When Cl⁻ production by DEA to gas-phase MoO$_2$Cl$_2$(OH$_2$) with MoO$_2$Cl(OH$_2$) as the neutral fragment is calculated with r²SCAN-D4//ωB97X-D3(BJ) (remark: not checked against measurements), the thermochemical threshold E$_{th}$(0 K) is 0.20 eV.
When the gas-phase dissociative electron attachment e⁻ + PdCp(OH) → PdCp + OH⁻ is calculated with r²SCAN-D4//ωB97X-D3(BJ) (remark: not checked against measurements; a ground state's spin is unsure; a structure keeps a stray imaginary mode), the thermochemical threshold E$_{th}$(0 K) is 1.45 eV.
When the gas-phase ion-pair formation e⁻ + In(O)Me → InO⁻ + CH3⁺ + e⁻ is calculated with PBE0-D3(BJ)//ωB97X-D3(BJ) (remark: not checked against measurements), the thermochemical threshold E$_{th}$(0 K) is 10.07 eV.
We ran r²SCAN-D4//ωB97X-D3(BJ) on the formation of the W(CO)$_4$⁺/PF$_3$⁻ ion pair in electron collisions with free W(CO)$_4$(PF$_3$) molecules (remark: not checked against measurements) and found that its thermochemical threshold E$_{th}$(0 K) is 10.36 eV.
We ran ωB97M-V//ωB97X-D3(BJ) on the gas-phase reaction e + AlClI → AlI + Cl⁺ + 2e (remark: not checked against measurements) and found that its thermochemical threshold E$_{th}$(0 K) is 15.93 eV.
When the gas-phase ion-pair formation e⁻ + Ru(allyl)Br(CO)2 → Ru(allyl)Br(CO)⁻ + CO⁺ + e⁻ is calculated with r²SCAN-D4//ωB97X-D3(BJ) (remark: not checked against measurements), the thermochemical threshold E$_{th}$(0 K) is 13.56 eV.
When the fragmentation of an isolated SiCl$_3$(NH$_3$) molecule into SiCl$_3$⁻ and NH$_3$ upon electron attachment is calculated with B2GP-PLYP-D3(BJ)//ωB97X-D3(BJ) (remark: not checked against measurements), the thermochemical threshold E$_{th}$(0 K) is -2.56 eV.
We ran ωB97M-V//ωB97X-D3(BJ) on the gas-phase dissociative ionization e⁻ + ReMe4 → ReMe3 + CH3⁺ + 2 e⁻ (remark: not checked against measurements) and found that its thermochemical threshold E$_{th}$(0 K) is 12.45 eV.
We ran ωB97M-V//ωB97X-D3(BJ) on F-atom loss on electron ionization of gaseous InF$_3$(CO) (products: InF$_2$(CO)⁺ + F + 2 e⁻) (remark: not checked against measurements) and found that its thermochemical threshold E$_{th}$(0 K) is 12.83 eV.
When the gas-phase dissociative electron attachment e⁻ + AsPhCl2 → AsCl2⁻ + Ph is calculated with PBE0-D3(BJ)//ωB97X-D3(BJ) (remark: not checked against measurements; a ground state's spin is unsure), the thermochemical threshold E$_{th}$(0 K) is 1.36 eV.
When gas-phase negative ion formation via e⁻ + HC$_3$N → CHCC⁻ + N (parent molecule: cyanoacetylene) is calculated with ωB97M-V//ωB97X-D3(BJ) (remark: not checked against measurements; a ground state's spin is unsure), the thermochemical threshold E$_{th}$(0 K) is 6.48 eV.
When the gas-phase dissociative electron attachment e⁻ + AlMe3(AsH3) → AlMe2(AsH3) + CH3⁻ is calculated with B2GP-PLYP-D3(BJ)//ωB97X-D3(BJ) (remark: not checked against measurements), the thermochemical threshold E$_{th}$(0 K) is 3.56 eV.
When the gas-phase dissociative ionization e⁻ + PhCF3 → Ph⁺ + CF3 + 2 e⁻ (parent molecule: trifluoromethylbenzene) is calculated with r²SCAN-D4//ωB97X-D3(BJ), the thermochemical threshold E$_{th}$(0 K) is 12.59 eV.
When the electron-induced dipolar dissociation of gaseous ReOF into O⁻ and ReF⁺ is calculated with ωB97M-V//ωB97X-D3(BJ) (remark: not checked against measurements), the thermochemical threshold E$_{th}$(0 K) is 13.41 eV.
When the gas-phase dissociative electron attachment e⁻ + CH3Br → CH2Br + H⁻ is calculated with r²SCAN-D4//ωB97X-D3(BJ) (remark: not checked against measurements), the thermochemical threshold E$_{th}$(0 K) is 3.36 eV.
When the formation of the SnH(NH$_2$)$_2$⁺/NH$_2$⁻ ion pair in electron collisions with free SnH(NH$_2$)$_3$ molecules is calculated with B2GP-PLYP-D3(BJ)//ωB97X-D3(BJ) (remark: not checked against measurements), the thermochemical threshold E$_{th}$(0 K) is 9.08 eV.